DFT results

LDA run on MgNi4Al8 (space group #12), neutral nickel-on-aluminum antisite (Ni_{Al}) (14-fold site), supercell size: 26 atoms, reference: pure elements (remark: doubtful: it includes the strain energy of another functional's geometry) finished: E_f = 0.15 eV
PBEsol run on Cs2MgFeC6N6 (space group #225), neutral nitrogen vacancy (V_{N}), supercell of 32 atoms finished: mean radial shift ⟨Δr⟩ of the defect's first neighbours (negative if inward) = -0.081 Å, max. displacement of host atoms = 0.148 Å
PET-MAD-S 1.6 (machine-learned potential) run on BeCu3Se2Te2 (space group #5) finished: modulus of rigidity (Hill average) = 15.56 GPa, Young's modulus E in the Hill approximation = 43.22 GPa, maximum zone-centre phonon frequency ω_max of the modelled cell = 504.2 cm⁻¹, alloy formation enthalpy from the I-42d parent compounds Be2SeTe and Cu2SeTe = 27.18 meV/atom, Poisson's ratio (Voigt–Reuss–Hill average) = 0.389, v_L (polycrystal) = 3.831 km/s
PBEsol run on Li2Cu2TeO6 (space group #12) finished: largest single-site spin moment (m_max) = 0.551 Bohr magnetons
r2SCAN run on CaPd2O4 (space group #88) finished: electronic density of states near the Fermi level (within about 0.4 eV) = 0.716 states/eV per atom
r2SCAN+rVV10 run on CaAg2TeSe4(110) slab (space group #74), slab thickness = 14.1 Å finished: work function φ = 4.90 eV
PBEsol+DMFT run on Na2ScCrO4 (space group #10), cobalt dopant on a chromium site (Co_{Cr}), substitution level 1/4 finished: highest long-lived on-site d-electron moment in the paramagnetic (PM) phase = 3.786 Bohr magnetons, maximum short-time (τ = 0) d-shell moment = 3.812 Bohr magnetons
r2SCAN run on WPd12 (space group #204), neutral carbon interstitial (C_{i}), supercell of 26 atoms finished: max. displacement of host atoms = 0.069 Å